At the HSE06 ΔSCF on r²SCAN+rVV10 geometries level, an F atom (in ClF; bonded to Cl) of reacted ClF3 (split into ClF (on La) and 2 × F (on La)) on pristine hexagonal La₂O₃(0001) (adsorbed at an areal density of 0.83/nm²) (remark: not checked against measurements; other products may be lower; a little less sure, as it converged slowly) shows an E_B(F 1s) minus mean E_B of the 3 F bonded to Cl in gaseous ClF₃ of -3.10 eV.
According to HSE06 ΔSCF on r²SCAN geometries, the F–Ge complex (F_O–Ge_Y) in cubic yttrium sesquioxide (Ia3̄, No. 206) (charge -2, on the Y site with 6 O at 2.25 to 2.33 Å, atom: F with 3 Y at 2.20 to 2.38 Å and 4 O at 2.75 to 2.82 Å, part of the defect) (remark: such values missed their lab check, which had only other elements) has a F 1s BE shift referenced to the fluorine-on-oxygen defect with charge +1 of -1.89 eV.
According to PBEsol ΔSCF on r²SCAN+rVV10 geometries, an F atom (in F4P; bonded to P; F-P 1.55 Å; one of 2 alike) of reacted PF5 (split into F4HOP (with OH from the slab, with no bond to the surface) and F (on Si)) on α-cristobalite SiO2(101) with 4.9 single silanols per nm² (coverage 0.61 per nm²) (remark: not checked against measurements; other products may be lower) has an E_B(F 1s) minus mean E_B of the 5 F bonded to P in gaseous PF₅ of -1.19 eV.
According to PBEsol ΔSCF on r²SCAN+rVV10 geometries, an F atom (bonded to C; one of 6 alike) of intact adsorbed hexafluoroacetylacetone (enol) on fluorinated m-HfO₂(1̄11) slab with 18.3 F atoms per nm² of surface (adsorbed at an areal density of 0.76/nm²) (remark: not checked against measurements; the surface is metastable, as it has a lower form; a bond of the surface opens) has a F 1s chemical shift relative to F bonded to C in gas-phase Hhfac, mean over 6 alike atoms of -0.16 eV.